{"formula": "Nb5C4N", "sg": "R-3m, #166", "xc": "DFT (PBEsol)", "density of states within about 0.2 eV of the Fermi energy [states/eV per atom]": 0.379, "isotropic shear modulus μ (Hill approximation) [GPa]": 204.8, "modulus of elasticity (Hill average) [GPa]": 506.4, "elastic constant C11 [GPa]": 592.7, "elastic constant C12 [GPa]": 160.8, "elastic constant C13 [GPa]": 209.1}